Simulation summary

| formula | symmetry | method | remark | E_mix (ref. NbPd5Ag2 and TaPd5Ag2, both I4/mmm) [meV/atom] |
|---|---|---|---|---|
| TaNbPd10Ag4 | Cmmm | r²SCAN+SOC | doubtful: it includes the strain energy of another functional's geometry | 0.043 |